Au$_{4}$InSn$_{12}$ [Im$\bar{3}$, cubic] was studied in r2SCAN meta-GGA, where its interband ε2 (0.5 eV) equals 109, its interband ε2 (0.75 eV) equals 75, its interband ε2 (1 eV) equals 64, its interband ε2 (1.25 eV) equals 59, its interband ε2 (1.5 eV) equals 44 and its interband ε2 (2 eV) equals 33.
Within r2SCAN meta-GGA, Y$_{2}$Ru$_{2}$Al [Immm, orthorhombic] is found to have an interband ε2 (3 eV) of 17 and an interband ε2 (5 eV) of 6.3.
Within r2SCAN meta-GGA, SrYMg$_{2}$ [P4/mmm, tetragonal] is found to have an interband ε2 (0.5 eV) of 58, an interband ε2 (0.75 eV) of 41, an interband ε2 (1 eV) of 21, an interband ε2 (1.25 eV) of 18, an interband ε2 (1.5 eV) of 15 and an interband ε2 (2 eV) of 9.3.
Within r2SCAN meta-GGA, Y2Rh3Ge [R-3m] is found to have an interband ε2 (0.5 eV) of 40, an interband ε2 (0.75 eV) of 44, an interband ε2 (1 eV) of 35, an interband ε2 (1.25 eV) of 34, an interband ε2 (1.5 eV) of 31 and an interband ε2 (2 eV) of 24.
HfZn$_{2}$Ge$_{2}$ [Cmcm, orthorhombic] was studied in r2SCAN meta-GGA, where its interband ε2 (3 eV) equals 22 and its interband ε2 (5 eV) equals 10.
Mg5Au4Bi [P4/mmm] was studied in r2SCAN meta-GGA, where its interband ε2 (3 eV) equals 4.2 and its interband ε2 (5 eV) equals 3.6.
Within r2SCAN meta-GGA, Sr$_{3}$MgZn [Cmcm, orthorhombic] is found to have an interband ε2 (3 eV) of 4.9 and an interband ε2 (5 eV) of 1.4.
Within r²SCAN+rVV10, LaAuTe [P4/nmm] is found to have an interband ε2 (3 eV) of 9.2 and an interband ε2 (5 eV) of 10.
Within r2SCAN meta-GGA, Zr$_{2}$Au$_{6}$In [C2/m, monoclinic] is found to have an interband ε2 (0.5 eV) of 48, an interband ε2 (0.75 eV) of 40, an interband ε2 (1 eV) of 32, an interband ε2 (1.25 eV) of 27, an interband ε2 (1.5 eV) of 28 and an interband ε2 (2 eV) of 22.
HfZr3O [Pm-3m] was studied in r2SCAN meta-GGA, where its interband ε2 (0.5 eV) equals 32, its interband ε2 (0.75 eV) equals 44, its interband ε2 (1 eV) equals 28, its interband ε2 (1.25 eV) equals 23, its interband ε2 (1.5 eV) equals 28 and its interband ε2 (2 eV) equals 31.
LaCoZnGa$_{2}$ [P4/mmm, tetragonal] was studied in r2SCAN meta-GGA, where its interband ε2 (3 eV) equals 19 and its interband ε2 (5 eV) equals 8.8.
Rh$_{2}$AuSi$_{4}$ [R$\bar{3}$m, rhombohedral] was studied in r2SCAN meta-GGA, where its interband ε2 (0.5 eV) equals 42, its interband ε2 (0.75 eV) equals 30, its interband ε2 (1 eV) equals 19, its interband ε2 (1.25 eV) equals 14, its interband ε2 (1.5 eV) equals 13 and its interband ε2 (2 eV) equals 9.0.
Within r2SCAN meta-GGA, LaYGaAl [F$\bar{4}$3m, cubic] is found to have an interband ε2 (0.5 eV) of 3.0, an interband ε2 (0.75 eV) of 17, an interband ε2 (1 eV) of 27, an interband ε2 (1.25 eV) of 41, an interband ε2 (1.5 eV) of 49 and an interband ε2 (2 eV) of 27.
Zr$_{2}$ZnAl$_{3}$ [R$\bar{3}$m, rhombohedral] was studied in r2SCAN meta-GGA, where its interband ε2 (3 eV) equals 17 and its interband ε2 (5 eV) equals 12.
Pd$_{8}$AuAl$_{2}$ [C2/m, monoclinic] was studied in r2SCAN meta-GGA, where its interband ε2 (3 eV) equals 10 and its interband ε2 (5 eV) equals 5.0.
Ca$_{3}$La$_{3}$Ge$_{4}$ [Amm2, orthorhombic] was studied in r2SCAN meta-GGA, where its interband ε2 (3 eV) equals 12 and its interband ε2 (5 eV) equals 8.1.
Pd8AuSi2 [Immm] was studied in r2SCAN meta-GGA, where its interband ε2 (0.5 eV) equals 92, its interband ε2 (0.75 eV) equals 51, its interband ε2 (1 eV) equals 43, its interband ε2 (1.25 eV) equals 33, its interband ε2 (1.5 eV) equals 29 and its interband ε2 (2 eV) equals 19.
CaPdAl [Pbcm, orthorhombic] was studied in r2SCAN meta-GGA, where its interband ε2 (3 eV) equals 6.4 and its interband ε2 (5 eV) equals 5.2.
Within r2SCAN meta-GGA, LaPtAuSn$_{2}$ [P4/nmm, tetragonal] is found to have an interband ε2 (3 eV) of 12 and an interband ε2 (5 eV) of 7.0.
Y$_{2}$Ag$_{2}$Al$_{3}$ [Cmcm, orthorhombic] was studied in r2SCAN meta-GGA, where its interband ε2 (0.5 eV) equals 80, its interband ε2 (0.75 eV) equals 41, its interband ε2 (1 eV) equals 22, its interband ε2 (1.25 eV) equals 19, its interband ε2 (1.5 eV) equals 19 and its interband ε2 (2 eV) equals 17.
Within r²SCAN+rVV10, Cs$_{3}$Hg$_{2}$SnBr$_{9}$ [P$\bar{3}$m1, trigonal] is found to have an interband ε2 (3 eV) of 1.9 and an interband ε2 (5 eV) of 2.4.
Within r2SCAN meta-GGA, CaMg$_{2}$In [F$\bar{4}$3m, cubic] is found to have an interband ε2 (3 eV) of 10 and an interband ε2 (5 eV) of 2.0.
LaAsSe [Cmce, orthorhombic] was studied in r²SCAN+rVV10, where its interband ε2 (3 eV) equals 7.9 and its interband ε2 (5 eV) equals 11.
Nb$_{3}$Mo$_{3}$Al$_{2}$ [R32, rhombohedral] was studied in r2SCAN meta-GGA, where its interband ε2 (3 eV) equals 24 and its interband ε2 (5 eV) equals 14.
AuGa [Cmcm, orthorhombic] was studied in r2SCAN meta-GGA, where its interband ε2 (3 eV) equals 17 and its interband ε2 (5 eV) equals 5.2.
Ca$_{3}$Si$_{2}$N$_{2}$ [P2$_{1}$/m, monoclinic] was studied in r2SCAN meta-GGA, where its interband ε2 (0.5 eV) equals 4.1, its interband ε2 (0.75 eV) equals 1.5, its interband ε2 (1 eV) equals 1.2, its interband ε2 (1.25 eV) equals 1.4, its interband ε2 (1.5 eV) equals 1.8 and its interband ε2 (2 eV) equals 3.8.
Within r2SCAN meta-GGA, Pd4Pt5Zn2 [C2/m] is found to have an interband ε2 (0.5 eV) of 153, an interband ε2 (0.75 eV) of 84, an interband ε2 (1 eV) of 55, an interband ε2 (1.25 eV) of 37, an interband ε2 (1.5 eV) of 29 and an interband ε2 (2 eV) of 20.
Sr$_{2}$PdCu$_{3}$As$_{4}$ [P$\bar{4}$m2, tetragonal] was studied in r2SCAN meta-GGA, where its interband ε2 (3 eV) equals 8.7 and its interband ε2 (5 eV) equals 7.5.
NiRhZn [P$\bar{3}$m1, trigonal] was studied in r2SCAN meta-GGA, where its interband ε2 (0.5 eV) equals 47, its interband ε2 (0.75 eV) equals 58, its interband ε2 (1 eV) equals 52, its interband ε2 (1.25 eV) equals 44, its interband ε2 (1.5 eV) equals 37 and its interband ε2 (2 eV) equals 28.
Within r2SCAN meta-GGA, SrCa$_{3}$Cu [Pm$\bar{3}$m, cubic] is found to have an interband ε2 (0.5 eV) of 35, an interband ε2 (0.75 eV) of 32, an interband ε2 (1 eV) of 28, an interband ε2 (1.25 eV) of 25, an interband ε2 (1.5 eV) of 14 and an interband ε2 (2 eV) of 6.4.
Within r2SCAN meta-GGA, Sc$_{3}$Pt$_{2}$Zn [P$\bar{3}$m1, trigonal] is found to have an interband ε2 (3 eV) of 5.3 and an interband ε2 (5 eV) of 13.
Y$_{3}$IrGe$_{3}$ [C2/m, monoclinic] was studied in r2SCAN meta-GGA, where its interband ε2 (0.5 eV) equals 45, its interband ε2 (0.75 eV) equals 37, its interband ε2 (1 eV) equals 28, its interband ε2 (1.25 eV) equals 21, its interband ε2 (1.5 eV) equals 14 and its interband ε2 (2 eV) equals 12.